Simulation summary

compound & symmetry & case & method & remark & ballistic conductance per width [G₀/nm] & ballistic conductance per cross-sectional area [×10¹⁵ S/m²] & ratio to the bulk's ballistic conductance per area & ratio to the bulk's conductivity (at the same constant relaxation time) \\
\hline
Ir & Fm$\bar{3}$m & suspended (111)-oriented film, 1.11 nm in thickness,, 5-atomic-layer slab, ordered N adsorption on the top side at a coverage of 7.8 × 10¹⁴ atoms/cm², conduction along [10$\bar{1}$] at 300 K & DFT (r2SCAN) & not checked against measurements; the adsorbed layer is unstable against desorbing as molecules & 21.0 & 1.46 & 0.728 & 0.473 \\